HfZr3Cu2 [P4mm] was studied in LDA, where its heat of formation equals -0.1 eV/atom.
SrCa2F6 [P-31m] (+0.8% (0001) biaxial strain) was studied in r2SCAN (remark: without LO-TO splitting), where its maximum zone-center phonon frequency (no LO-TO splitting) equals 390 cm-1.